Computed values

V_Ga near the interface of Al2O3 with the As-terminated (001) face of In0.5Ga0.5As, 5.4 Å into the In0.5Ga0.5As from interface 2, the lower As-terminated (001) face of In0.5Ga0.5As against Al2O3, at a site bonded to 4 As by hybrid DFT (HSE06) (remark: one site in one model; one charge is only metastable; this method missed its lab check) → -2/-3 trap level above the In0.5Ga0.5As valence band edge 0.64 eV, depth of the (-2/-3) level below the In0.5Ga0.5As conduction band minimum -0.12 eV, -2/-3 trap level above the valence band edge of amorphous Al2O3 4.22 eV, EC − Et (-2/-3, a-Al2O3) 1.22 eV